| Crystal | Symmetry | Theory | Lowest q = 0 optical phonon frequency ν_opt (minus sign if imaginary) [cm^-1] |
|---|---|---|---|
| MoTiSe4 | P-6m2 | r²SCAN+rVV10 | 22.81 |